Computed values

With optPBE-vdW, we obtain for Sc7Ni2Te2 (Imm2) (remark: doubtful: it includes the strain energy of another functional's geometry) a ΔH_f of -0.65 eV per atom.
With GGA-PBEsol, we obtain for CoHf2N2 (I4/mmm) a unit-cell parameter a of 3.125 angstrom, a c-axis lattice parameter of 11.60 angstrom, a mass density of 13.02 g/cm^3 and a mean NN distance of 2.029 angstrom.
Calculations on MnPt3 (P63/mmc) (on the lattice of MnFe3) with PET-OMat-S (machine-learned potential) yield a G_H of 304.4 GPa, a Hill-averaged Young's modulus of 838.1 GPa, an elastic tensor component C11 of 1567 GPa, an elastic tensor component C12 of 989.3 GPa, an elastic tensor component C13 of 833.8 GPa and an elastic tensor component C33 of 1752 GPa.
Calculations on Re4Se3Te5 (Cm) with r2SCAN+rVV10 yield a density of states within about 0.4 eV of the Fermi energy of 0.317 states/eV per atom.
Calculations on a two-dimensional (2D) nanosheet of MgSSeSn (+0.75% in-plane biaxial strain) with GGA-PBEsol (remark: doubtful) yield an electron affinity χ of 4.32 eV.
With HSE, we obtain for cubic antiperovskite Ca3GeO (Pm-3m) an E_onset (α = 10 μm⁻¹) of 1.552 eV, a R(589 nm) of 34.26 %, a RI at 589 nm of 3.461, an imaginary refractive index (589 nm) of 1.075, a RI at 193 nm of 0.880 and an imaginary refractive index (193 nm) of 1.436.
Calculations on Al5Co2Ti (I4/mmm) with GGA-PBEsol (remark: without LO-TO splitting) yield a highest-frequency Γ mode without LO–TO splitting of 391 cm^-1.
Calculations on O3SiZn (Pnma) with r2SCAN+D3(BJ) yield a theoretical direct gap E_g,dir of 4.596 eV.
Calculations on AlB3Sb4 (Amm2) with DFT-LDA yield a V/N of 20.1 A^3/atom.
Measurements on WNi4 (I4/m) find a = 5.73 Å (tI10). Calculations on WNi4 (I4/m) with r²SCAN yield a unit-cell parameter a of 5.688 angstrom, a c-axis lattice parameter of 3.518 angstrom, a mass density of 12.21 g/cm^3, a mean NN distance of 2.510 angstrom, a smallest first-neighbour distance of nickel of 2.507 angstrom and a longest Ni–X distance (X = first-shell neighbor) of 2.552 angstrom.
Calculations on C8H8N2O2 (C2/c) with evGW0@PBEsol yield a theoretical band gap E_g of 4.71 eV.
With Stillinger-Weber (force field), we obtain for SSeTe2Zn4 (P-4m2) a G_H of 32.82 GPa, a Hill-averaged Young's modulus of 86.87 GPa, an elastic tensor component C11 of 142.2 GPa, an elastic tensor component C12 of 52.81 GPa, an elastic tensor component C13 of 62.54 GPa and an elastic tensor component C33 of 103.2 GPa.
Calculations on CdNi2Y (P63/mmc) with PET-OMat-S (machine-learned potential) (remark: without LO-TO splitting) yield a highest-frequency Γ mode without LO–TO splitting of 191 cm^-1.
With r²SCAN, we obtain for BaLaO6Ti2 (P4/mmm) a V/N of 12.5 A^3/atom.
With MACE-MPA-0 (machine-learned potential), we obtain for CaGeC2O6 (R-3) a bulk elastic modulus of 73 GPa.
Calculations on Ga3Al2P4Sb (Imm2) (+4.5% biaxial strain in the (001) plane) with GFN1-xTB (tight binding) yield an elastic strain energy of 24.56 meV per atom and an average in-plane normal stress (+ tensile, − compressive) of 3.585 GPa.
With SevenNet-l3i5 (machine-learned potential), we obtain for NbRu (P4/nmm) an elastic tensor component C44 of 49.19 GPa, a Poisson's ratio (Hill) of 0.407, an aggregate compressional wave velocity V_P of 5.160 km/s, a transverse acoustic velocity v_T in polycrystalline form of 2.040 km/s and a Debye characteristic temperature from elastic data of 271.8 K.
Calculations on NiSn5U (P4/mmm) with HSE yield a density of states within about 0.2 eV of the Fermi energy of 0.451 states/eV per atom, a spin polarisation of the electronic states near the Fermi level of 10.23 % and a maximum site-projected spin moment of 2.521 Bohr magnetons.
Calculations on MoCr4Ga (F-43m) with PET-OMat-S (machine-learned potential) (remark: without LO-TO splitting) yield a highest-frequency Γ mode without LO–TO splitting of 392 cm^-1.
Calculations on Au3Nb5 (P4/mmm) with PBEsol+DMFT yield a largest screened d-shell local moment in the paramagnetic phase of 0.124 Bohr magnetons, a largest instantaneous d-shell magnetic moment of 1.753 Bohr magnetons and a mass enhancement m*/m of 1.105.
With GGA-PBEsol, we obtain for Pd2Si2U (I4/mmm) a net magnetization of 0.00 μB/atom.
With MS-B86bl, we obtain for Al3BGaP5 (R3m) (+1% (10-10) biaxial strain) a theoretical direct gap E_g,dir of 1.401 eV.
With r²SCAN, we obtain for AlBGa3Sb5 (R3m) (+2% (0001) biaxial strain) a density of states within about 0.2 eV of the Fermi energy of 0.044 states/eV per atom, an elastic strain energy of 8.389 meV per atom and an average in-plane normal stress (+ tensile, − compressive) of 2.403 GPa.
With SevenNet-0 (machine-learned potential), we obtain for AlCo2Ir2Ti2Zn (P-4m2) a ΔH_f of -0.71 eV per atom.
Calculations on AsGa5InSb5 (P3m1) with HSE yield a theoretical band gap E_g of 0.61 eV.
With r²SCAN, we obtain for RbCdInI4Br2 (C2) (+0.75% biaxial strain in the (001) plane) an elastic strain energy of 0.346 meV per atom and an average in-plane normal stress (+ tensile, − compressive) of 0.197 GPa.
Calculations on CdHgS4Zn2 (I-4) (cell parameters taken from CdZn2HgSe4) with sX-LDA yield a theoretical band gap E_g of 1.33 eV.
When H6NaO6P (P212121) at ambient pressure is measured, the refractive index is 1.4629 (at 589 nm). Calculations on H6NaO6P (P212121) (at a pressure of 2.5 GPa) with GGA-PBEsol yield a lowest zone-center optical phonon frequency (negative if imaginary) of 65.53 cm^-1, an ε_∞ (isotropic average) of 2.359 and an orientationally averaged refractive index in the long-wavelength limit of 1.536.
Calculations on As2La2SSc4 (Cm) (-1.6% (001) biaxial strain) with GGA-PBEsol yield a density of states within about 0.2 eV of the Fermi energy of 0.933 states/eV per atom, an elastic strain energy of 4.162 meV per atom and an average in-plane normal stress (+ tensile, − compressive) of -1.829 GPa.
With LAK, we obtain for ScMn2B6 (Immm) (on the lattice of YMn2B6) a theoretical band gap E_g of 0.00 eV.
With r²SCAN, we obtain for Ba5Sn (P4/mmm) a mass density of 3.908 g/cm^3, a mean NN distance of 3.989 angstrom, a unit-cell parameter a of 4.370 angstrom and a ⟨d_NN⟩ (Sn site, 8-fold coordination) of 3.607 angstrom.
With vdW-DF2, we obtain for BiGeTe2Zr2 (P-4m2) a ΔH_f of -0.43 eV per atom.